Simulation summary

* amorphous 2:3:1 indium-gallium-zinc oxide, Ga atom (bonded to 5 O; 3.44 Å from the defect) at interstitial H (charge +1; as a hydroxyl; nearest metals Zn at 2.5 Å, In at 2.7 Å, Zn at 2.7 Å, In at 2.8 Å and Ga at 3.1 Å): LAK on r2SCAN geometries (remark: such values missed their lab check; a learned potential made the glass; includes a lasting rearrangement of the glass; the sign means little, as η is near 1) C_Q (e²qQ/h) of ⁷¹Ga -17.2 MHz
* amorphous Ga-Zn-O with Ga:Zn = 2:1, Ga atom (bonded to 5 O at 1.86 to 2.09 Å), sample 6, generated by quenching, no defect introduced: LAK on r2SCAN geometries (remark: such values missed their lab check; a learned potential made the glass) C_Q (e²qQ/h) of ⁷¹Ga 21.8 MHz
* amorphous Ga-Zn-O with Ga:Zn = 1:1, Ga atom (bonded to 4 O; 3.83 Å from the defect) at an O vacancy holding one H (charge +1; as H on metal; the missing O was bonded to 2 Ga and 1 Zn; nearest metals Ga at 1.8 Å, Ga at 1.9 Å, Zn at 2.6 Å, Zn at 2.9 Å and Ga at 3.3 Å): r2SCAN (remark: such values missed their lab check; a learned potential made the glass) C_Q (e²qQ/h) of ⁷¹Ga 9.4 MHz, asymmetry parameter of the nuclear quadrupole interaction 0.87
* amorphous 5:1:6 indium-gallium-zinc oxide, Ga atom (bonded to 5 O; to 4 O without the defect; 3.46 Å from the defect) at an O vacancy holding one H (charge -1; as H on metal; the missing O was bonded to 4 Zn; nearest metals Zn at 1.8 Å, Zn at 1.9 Å, Zn at 2.1 Å, Zn at 2.1 Å and Ga at 3.5 Å): HSE06 on r2SCAN geometries (remark: such values missed their lab check; a learned potential made the glass; it may ionize in a larger cell; metals trap two of the electrons, and in HSE06 such forms are almost never as stable as charge +1) C_Q (e²qQ/h) of ⁷¹Ga -11.8 MHz
* Ga2O3 with an amorphous structure, Ga atom (bonded to 4 O; to 5 O without the defect; 2.14 Å from the defect) at an O vacancy (charge +2; the missing O was bonded to 3 Ga; nearest metals Ga at 2.1 Å, Ga at 2.1 Å, Ga at 2.2 Å, Ga at 3.1 Å and Ga at 3.1 Å): LAK on r2SCAN geometries (remark: such values missed their lab check; a learned potential made the glass) C_Q (e²qQ/h) of ⁷¹Ga 18.1 MHz
* amorphous Ga-Zn-O with Ga:Zn = 5:1, Ga atom (bonded to 6 O; 3.66 Å from the defect) at an O vacancy holding one H (charge -1; as H on metal; the missing O was bonded to 3 Ga; nearest metals Ga at 1.5 Å, Ga at 1.5 Å, Ga at 1.8 Å, Ga at 3.3 Å and Ga at 3.5 Å): HSE06 on r2SCAN geometries (remark: such values missed their lab check; a learned potential made the glass; metals trap two of the electrons) C_Q (e²qQ/h) of ⁷¹Ga 26.7 MHz
* amorphous In-Ga-O with In:Ga = 2:1, Ga atom (bonded to 4 O; 2.38 Å from the defect) at an O vacancy holding two H (charge +2; as one H on metal and a hydroxyl; the missing O was bonded to 4 In; nearest metals In at 2.1 Å, In at 2.2 Å, In at 2.5 Å, In at 2.6 Å and Ga at 3.6 Å): HSE06 on r2SCAN geometries (remark: such values missed their lab check; a learned potential made the glass) C_Q (e²qQ/h) of ⁷¹Ga 21.6 MHz
* amorphous 1:1:2 indium-gallium-zinc oxide, Ga atom (with a share of the trapped electrons; neighbours O at 1.89, 1.90 and 1.91 Å; nearest metal In at 2.66 Å; 1.63 Å from the defect) at an O vacancy holding one H (charge -1; as H on metal; the missing O was bonded to 1 In, 1 Ga and 2 Zn; nearest metals In at 1.6 Å, Ga at 1.6 Å, Zn at 2.5 Å, Ga at 2.9 Å and Zn at 2.9 Å): LAK on r2SCAN geometries (remark: such values missed their lab check; a learned potential made the glass; metals trap two of the electrons, and in HSE06 such forms are almost never as stable as charge +1) C_Q (e²qQ/h) of ⁷¹Ga -15.6 MHz, asymmetry parameter of the nuclear quadrupole interaction 0.64
* amorphous 3:2:1 indium-gallium-zinc oxide, Ga atom (bonded to 4 O; 2.92 Å from the defect) at interstitial H (charge -1; as H on metal; nearest metals Ga at 1.6 Å, Ga at 2.9 Å, In at 3.0 Å, Zn at 3.5 Å and Ga at 3.5 Å): HSE06 on r2SCAN geometries (remark: such values missed their lab check; a learned potential made the glass; usually not the lowest form at this charge; the sign means little, as η is near 1) C_Q (e²qQ/h) of ⁷¹Ga 16.3 MHz
* amorphous In-Ga oxide (In:Ga = 1:5), Ga atom (bonded to 5 O; 3.38 Å from the defect) at interstitial H (charge -1; as a hydroxyl; nearest metals Ga at 2.3 Å, Ga at 2.7 Å, Ga at 2.7 Å, Ga at 2.7 Å and In at 2.8 Å): LAK on r2SCAN geometries (remark: such values missed their lab check; a learned potential made the glass; metals trap two of the electrons, and in HSE06 such forms are almost never as stable as charge +1; includes a lasting rearrangement of the glass) C_Q (e²qQ/h) of ⁷¹Ga 13.0 MHz
* amorphous Ga-Zn oxide (Ga:Zn = 1:2), Ga atom (bonded to 4 O; 2.66 Å from the defect) at interstitial H (charge -1; as a hydroxyl; nearest metals Ga at 2.3 Å, Zn at 2.4 Å, Ga at 2.6 Å, Ga at 2.7 Å and Zn at 2.8 Å): LAK on r2SCAN geometries (remark: such values missed their lab check; a learned potential made the glass; it may ionize in a larger cell; metals trap two of the electrons, and in HSE06 such forms are almost never as stable as charge +1) C_Q (e²qQ/h) of ⁷¹Ga -20.2 MHz
* amorphous In-Ga-Zn oxide (In:Ga:Zn = 3:1:1), Ga atom (bonded to 5 O; 3.75 Å from the defect) at interstitial H (charge -1; as H on metal; nearest metals Zn at 1.6 Å, Ga at 1.8 Å, In at 3.1 Å, In at 3.3 Å and In at 3.3 Å): HSE06 on r2SCAN geometries (remark: such values missed their lab check; a learned potential made the glass; usually not the lowest form at this charge) C_Q (e²qQ/h) of ⁷¹Ga -20.8 MHz
* amorphous 3:1:2 indium-gallium-zinc oxide, Ga atom (bonded to 4 O; 3.03 Å from the defect) at an O vacancy holding two H (charge 0; as two H on metals; the missing O was bonded to 4 In; nearest metals In at 2.1 Å, In at 2.2 Å, In at 2.5 Å, In at 2.5 Å and Ga at 3.6 Å): HSE06 on r2SCAN geometries (remark: such values missed their lab check; a learned potential made the glass) C_Q (e²qQ/h) of ⁷¹Ga 10.3 MHz
* amorphous 1:4:1 indium-gallium-zinc oxide, Ga atom (with a share of the trapped electrons; neighbours O at 1.89, 1.91 and 1.98 Å; nearest metal Ga at 2.52 Å; 1.63 Å from the defect) at an O vacancy (charge 0; the missing O was bonded to 2 Ga and 1 Zn; nearest metals Ga at 1.5 Å, Ga at 1.6 Å, Zn at 2.7 Å, Ga at 3.0 Å and Ga at 3.5 Å): LAK on r2SCAN geometries (remark: such values missed their lab check; a learned potential made the glass) C_Q (e²qQ/h) of ⁷¹Ga -25.7 MHz, asymmetry parameter of the nuclear quadrupole interaction 0.58
* amorphous In-Ga-O with In:Ga = 1:2, Ga atom (bonded to 4 O; to 5 O without the defect; 3.92 Å from the defect) at an O vacancy (charge 0; the missing O was bonded to 2 In and 1 Ga; nearest metals Ga at 1.4 Å, In at 2.1 Å, In at 2.5 Å, Ga at 2.9 Å and Ga at 3.3 Å): LAK on r2SCAN geometries (remark: such values missed their lab check; a learned potential made the glass; the sign means little, as η is near 1) C_Q (e²qQ/h) of ⁷¹Ga -23.2 MHz
* amorphous 1:3:2 indium-gallium-zinc oxide, Ga atom (bonded to 4 O; 2.88 Å from the defect) at interstitial H (charge +1; as a hydroxyl; nearest metals Ga at 2.4 Å, In at 2.5 Å, In at 2.5 Å, Zn at 2.7 Å and Ga at 2.9 Å): r2SCAN (remark: such values missed their lab check; a learned potential made the glass) C_Q (e²qQ/h) of ⁷¹Ga -9.4 MHz, asymmetry parameter of the nuclear quadrupole interaction 0.85